DFT results

Compound & System & Functional & I-F distance (center to ligand) [Å] & Smallest F-I-F angle [degrees] & Largest F-I-F angle [degrees] \\
\hline
gaseous IF6⁺ & singlet, cation of: iodine hexafluoride & ωB97X-D3(BJ) & 1.790 & 90 & 180 \\